Q: What does DFT-r2SCAN give for ZrTiTa4Mo6 in C2/m (at 2.5 GPa)?
A: The average volume per atom is 16.6 Å³/atom.

Q: What does r2SCAN+rVV10 give for HfSn2Te6 in P-3m1?
A: The average DOS within approximately ±0.2 eV of the Fermi level is 0.259 states/eV per atom.

Task: estimate the DFT-r2SCAN result for CoAg$_{7}$ in I4/mmm (fixed CoPd$_{7}$ cell).
Answer: nearest-neighbor distance averaged over all atoms 2.716 angstrom and ⟨d⟩ from the Ag site to its 12 NNs 2.748 angstrom

Task: estimate the DFT-PBEsol result for CaMg$_{3}$O$_{2}$S$_{2}$ in C2.
Answer: average volume per atom 16.5 Å³/atom

Task: estimate the DFT (LDA) result for Ga$_{2}$BiAs in R3m.
Answer: average DOS within approximately ±0.2 eV of the Fermi level 0.101 states/eV per atom

Task: estimate the DFT-HSE06 result for Ga$_{3}$BP$_{4}$ in P-4m2 ((001) biaxial strain, ε = +0.75%).
Answer: average volume per atom 18.1 Å³/atom

Task: estimate the PET-OMat-S (machine-learned potential) result for Zr$_{2}$HfGa$_{5}$ in I4mm.
Answer: ΔE$_{f}$ -0.46 eV/atom

Task: estimate the GW (G₀W₀@HSE06) result for hafnium germanate in I4$_{1}$/amd.
Answer: calculated bandgap 7.07 eV

Task: estimate the BLYP+D3 result for hexagonal mercuric oxide ((11-20) biaxial strain, ε = +4.5%).
Answer: E$_{strained}$ − E$_{unstrained}$ 24.20 meV/atom and average in-plane stress (σ$_{xx}$ + σ$_{yy}$)/2 (tensile > 0) 5.239 GPa

Task: estimate the LDA (VWN) result for Zn$_{3}$Ge in Pm-3m.
Answer: calculated bandgap 0.00 eV

Q: What does SevenNet-l3i5 (machine-learned potential) give for Ti$_{2}$PtNiGe$_{2}$ in R3m (-1% [0001] uniaxial strain)?
A: The average volume per atom is 16.3 Å³/atom.

Q: What does DFT-PBEsol give for Cs$_{2}$Zn$_{2}$AsSb in P-6m2?
A: The stiffness matrix element C44 is 12.74 GPa, the ν$_{VRH}$ is 0.246, the polycrystalline longitudinal sound velocity is 3.243 km/s, the transverse wave speed c$_{T}$ in a polycrystalline solid is 1.883 km/s and the Debye temperature from elastic wave velocities is 194.2 K.

Q: What does RPA@r2SCAN give for zirconium monoarsenide in P6$_{3}$/mmc (atoms initially in the NiAs-type arrangement) (remark: doubtful: it includes the strain energy of another functional's geometry)?
A: The ΔE$_{f}$ is -1.17 eV/atom.

Task: estimate the DFT-PBEsol result for Au$_{4}$In$_{3}$GaO$_{8}$ in P-3m1 (remark: without LO-TO splitting).
Answer: highest optical phonon frequency at Γ 658 cm^-1

Task: estimate the vdW-DF3-opt2 result for InTi$_{2}$Mo in P4/mmm.
Answer: ΔE$_{f}$ -0.26 eV/atom

Task: estimate the WC result for Zr$_{2}$VC$_{3}$ in I4/mmm.
Answer: calculated bandgap 0.00 eV

Task: estimate the DFT-HSE06 result for TaNb2Si2 in P4/mbm.
Answer: ΔE$_{f}$ -0.77 eV/atom

Q: What does DFT-PBEsol give for Mg$_{5}$Ti$_{3}$ in I4/mmm?
A: The minimum optical phonon frequency ω$_{min}$ at the Γ point (imaginary modes negative) is 135.6 cm^-1, the 300 K lattice-scattering resistivity in the basal plane is 50.13 uOhm cm, the ρ$_{ph}$(300 K) along c is 128.3 uOhm cm, the electron-phonon coupling constant λ is 0.440 and the electron mean free path λ (300 K) is 2.477 nm.

Task: estimate the DFT-HSE06 result for Fr4ZnP2 in R-3m.
Answer: lattice parameter a 6.302 angstrom, c-axis lattice parameter 27.92 angstrom, mass density 5.288 g cm⁻³, nearest-neighbor distance averaged over all atoms 3.059 angstrom and nearest-neighbor distance averaged over P atoms 2.224 angstrom

Q: What does DFT (LDA) give for In2PTe in P4/mmm?
A: The average volume per atom is 24.3 Å³/atom.

Task: estimate the DFT (LDA) result for Zr$_{3}$Pt$_{4}$Sb$_{4}$ in I-42m.
Answer: calculated E$_{g}$ (direct) 1.474 eV

Task: estimate the rev-vdW-DF2 result for Sr$_{4}$Pt in P2/m.
Answer: minimum optical phonon frequency ω$_{min}$ at the Γ point (imaginary modes negative) 39.51 cm^-1

Task: estimate the DFT-r2SCAN result for Ti$_{6}$Si$_{2}$P in P-62m (fixed Ti$_{6}$Ga$_{2}$P cell).
Answer: resistivity ρ at 300 K 34.1 uOhm cm

Task: estimate the SevenNet-l3i5 (machine-learned potential) result for AgSnGaF$_{6}$ in P3 ((0001) biaxial strain, ε = +3%).
Answer: average volume per atom 16.0 Å³/atom